DFT results

r²SCAN predicts that Rh<sub>7</sub>Tb<sub>4</sub>Sb<sub>6</sub> in Im-3m, no. 229 has a bulk resistivity at room temperature of 87.0 uOhm cm.
r²SCAN gives USrO<sub>4</sub> in Pbcm, no. 57 (temp. 300 K) a median mean free path of heat carriers of 4.7 nm, a median velocity of the phonons responsible for heat conduction of 2.3 km s⁻¹ and a median relaxation time τ of the heat carriers of 2.5 ps.
r2SCAN+rVV10 predicts that In<sub>2</sub>CdSe<sub>4</sub> in I-42m, no. 121 has a frequency of the highest phonon mode of 239 1/cm, a frequency of the uppermost LO branch as q → 0 of 237 1/cm, a mean vibrational frequency of 132 1/cm, a first-moment Debye temperature of 254 K, a width of the largest phonon bandgap of 30 1/cm and a ZPE of 24.6 meV/atom.
HSE06 with spin–orbit coupling predicts that holes in Sr5Se4S in I4/mmm has a maximum PF/τ at 300 K of 5.2 ×10¹⁰ W/(m K² s), a maximum PF/τ at 600 K of 13 ×10¹⁰ W/(m K² s) and a maximum PF/τ at 900 K of 25 ×10¹⁰ W/(m K² s).
HSE06 with spin–orbit coupling gives chalcopyrite SnZnP<sub>2</sub> in I-42d, no. 122 a thermoelectric power of the undoped crystal at 900 K with density-of-states scattering of -874 μV K⁻¹.
r²SCAN predicts that B<sub>6</sub>C in R-3m, no. 166 has a vibrational Helmholtz energy A<sub>vib</sub> at 50 K of 135 meV/atom, a vibrational Helmholtz energy A<sub>vib</sub> at 100 K of 135 meV/atom, a vibrational Helmholtz energy A<sub>vib</sub> at 200 K of 133 meV/atom, a vibrational Helmholtz energy A<sub>vib</sub> at 298 K of 129 meV/atom, a vibrational Helmholtz energy A<sub>vib</sub> at 600 K of 95 meV/atom and a vibrational Helmholtz energy A<sub>vib</sub> at 1000 K of 4 meV/atom.
HSE06 with spin–orbit coupling predicts that conduction electrons in 4M-YSeF has a S (300 K, doping 1e+18 cm⁻³) of -576 μV K⁻¹, a S (300 K, doping 1e+19 cm⁻³) of -379 μV K⁻¹, a S (300 K, doping 1e+20 cm⁻³) of -192 μV K⁻¹ and a S (300 K, doping 1e+21 cm⁻³) of -51 μV K⁻¹.
HSE06 with spin–orbit coupling predicts that holes in YScB<sub>2</sub>O<sub>6</sub> in R-3, no. 148 has a S (900 K, doping 1e+18 cm⁻³) of 852 μV K⁻¹, a S (900 K, doping 1e+19 cm⁻³) of 654 μV K⁻¹, a S (900 K, doping 1e+20 cm⁻³) of 456 μV K⁻¹ and a S (900 K, doping 1e+21 cm⁻³) of 259 μV K⁻¹.
r2SCAN+U and HSE06 gives Mn2(BO3)F in Pnma an ε<sub>s</sub> of 10.5.
r2SCAN+rVV10 and r2SCAN gives ordered WSe<sub>0.5</sub>S<sub>1.5</sub> in Pm, no. 6 an elastic tensor component C<sub>46</sub> of -3.7 GPa.
r2SCAN with spin–orbit coupling gives holes in Na2S4O6·2H2O in C2 a maximum PF/τ at 300 K of 15 ×10¹⁰ W/(m K² s), a maximum PF/τ at 600 K of 19 ×10¹⁰ W/(m K² s) and a maximum PF/τ at 900 K of 20 ×10¹⁰ W/(m K² s).
r²SCAN predicts that CdMgSi<sub>2</sub>As<sub>4</sub> in I-4, no. 82 (temp. 600 K) has a third-order force as a percentage of the second-order force for classical thermal displacements of 24, a four-phonon share of heat-carrying phonon scattering in per cent of 19 and a wave-like tunneling share of κ<sub>L</sub> in percent of 3.